Compound  Space group  System  Functional  Remark  Result
BaPtBi  #187  La on the Ba site (La(Ba)), 1/8 substitution  r²SCAN  -  D(E) averaged from about 0.4 eV below to about 0.4 eV above E_F 0.569 states/eV per atom
Pt2Zn4AlSi  #187  -  HSE  doubtful: it includes the strain energy of another functional's geometry  ΔH_f -0.56 eV atom⁻¹
Sr2CaZn9(100) surface  #12  d_slab = 4.5 Å  r²SCAN  doubtful  D(E) averaged from about 0.2 eV below to about 0.2 eV above E_F 0.697 states/eV per atom
Li2MnF5  C2/c  neutral Mn vacancy, 32-atom cell  r²SCAN  -  net spin magnetisation per cell 3 Bohr magnetons; highest spin moment of any atom 2.534 Bohr magnetons
VTaO4  I-4m2  Cd substituting for V, 1 in 5  r²SCAN  -  ΔE_sub 3.17 eV
Ag4In5  #12  Zn on the In site (Zn(In)) (10-fold site), 1/15 substitution  GGA-PBEsol  -  ΔE_sub 0.07 eV
Mn2Cl2BrI  Cm  neutral Br-on-I antisite, 24-atom cell, from the pure elements  SOGGA  doubtful: it includes the strain energy of another functional's geometry  formation energy E_f -0.52 eV
Gd3BiO7  Cmcm  neutral O vacancy (site 1 of 4), 44-atom cell  HSE  -  calculated widest band gap in the vicinity of the Fermi level 1.674 eV; calculated HOMO-LUMO gap 1.674 eV; net spin magnetisation per cell 84 Bohr magnetons; highest spin moment of any atom 6.937 Bohr magnetons
rocksalt HfN  #225  Au on the Hf site (Au(Hf)), 1/27 substitution  PET-OMAD-S (machine-learned potential)  -  ΔE_sub 6.14 eV
Au2Ga5  -  (001)-oriented film, thickness t ≈ 10 Å (ordered-cell indices), Cu substitution at the outermost Au sites  HISS  -  work function φ 4.31 eV
IrCo  #141  -  rVV10  -  D(E) averaged from about 0.2 eV below to about 0.2 eV above E_F 1.249 states/eV per atom; mean magnitude of the group velocity on the Fermi surface 3.712 10⁵ m/s; spin polarisation near the Fermi level -20.09 %; highest spin moment of any atom 0.705 Bohr magnetons
TiNiSi  P-62m  -  HISS  -  D(E) averaged from about 0.2 eV below to about 0.2 eV above E_F 0.365 states/eV per atom
WTi2VC4  R3m  (11-20) surface, 7.5 Å film  r²SCAN  -  surface energy γ 3.26 J/m2
MgAgGaSe3  #8  -  GGA-PBEsol  -  bulk modulus K 54 GPa
YScAu2Ga2  P-3m1  (11-20) surface, 4.4 Å film  optB88-vdW  -  work function φ 4.33 eV
BaCaZn  -  (110)-oriented film, t ≈ 11 Å, outermost Ba atoms replaced with Eu  GGA-PBEsol  -  magnetic moment per atom 1.21 μB per atom
Ti5Pt3  #65  Zn on the Pt site (Zn(Pt)) (next to 4 Pt and 8 Ti), 1/12 substitution  HSE  -  ΔE_sub 1.53 eV
SnGe4Si  #1  neutral Sn-on-Ge antisite (Sn(Ge)) (site 3 of 8), 24-site supercell, all Δμ = 0 relative to the elemental phases  HSE  doubtful: it includes the strain energy of another functional's geometry  formation energy E_f 0.15 eV
TaPd14Cu  #123  neutral Cu-on-Pd antisite (Cu(Pd)) (site 3 of 5), 32 atoms per supercell  r²SCAN  -  mean outward displacement of first-shell atoms from the defect site -0.024 Å; maximum host-atom displacement Δr_max 0.040 Å
K3NiO2(100) surface  #136  d_slab = 6.0 Å  GGA-PBEsol  -  D(E) averaged from about 0.2 eV below to about 0.2 eV above E_F 1.026 states/eV per atom; spin polarisation near the Fermi level -88.10 %; highest spin moment of any atom 0.770 Bohr magnetons
InGa2Al3P6  #1  B on the Ga site (B(Ga)), 1/6 substitution  r²SCAN  -  lattice parameter a 5.495 Å; length of lattice vector b 6.703 Å; c 7.753 Å; average of the 4 shortest interatomic distances from the doping site 2.058 Å; relative change in volume per atom -2.799 %
LiCrSe2  -  (11-20) film, about 7 Å thick ({110} on the underlying cubic axes), with Cu for the outermost Li  HSE  doubtful  calculated bandgap energy 0.88 eV
ordered Sc0.75Ga0.25N  #15  -  r²SCAN  -  hole effective mass m_h* harmonically averaged over directions 0.502 m_0
SrAg2Si2  I4/mmm  neutral Sr vacancy, 25-atom cell, from the pure elements  MACE-MPA-0 (machine-learned potential)  -  formation energy E_f 3.34 eV
Ti2MoC3(001) surface  #62  d_slab = 4.6 Å  GGA-PBEsol  -  work function φ 4.23 eV
Na3TlI4  Cmmm  Te substituting for I (next to 5 Na and 1 Tl), 12.5% Te  TASK  -  net spin magnetisation per cell 0.998 Bohr magnetons; highest spin moment of any atom 0.365 Bohr magnetons
kotulskite (PdTe)  -  (10-10) facet, d_slab = 3.6 Å  GGA-PBEsol  -  work function φ 4.68 eV
MnNi4Ge(100) surface  #12  d_slab = 11.2 Å  r²SCAN  -  ⟨d_NN⟩ 2.462 Å; separation of the film's two opposite outermost atomic planes 9.996 Å; shortest interatomic distance 2.431 Å
Rb4I3BrF4  #38  -  HSE  -  mean Br–neighbor distance (2 nearest neighbors) 2.741 Å
ordered Pb3CdSe0.5Te3.5  #6  neutral Pb-site vacancy (V(Pb)) (site 1 of 6), 32 atoms per supercell  r²SCAN  -  mean outward displacement of first-shell atoms from the defect site -0.009 Å; maximum host-atom displacement Δr_max 0.222 Å
Co2ZrSi2  #139  Ag on the Zr site (Ag(Zr)), 1/5 substitution  r²SCAN+SOC  -  D(E) averaged from about 0.4 eV below to about 0.4 eV above E_F 0.469 states/eV per atom
Be2Re  -  (10-10)-oriented film, t ≈ 11 Å, outermost Be atoms replaced with Hf  r²SCAN  -  D(E) averaged from about 0.2 eV below to about 0.2 eV above E_F 0.466 states/eV per atom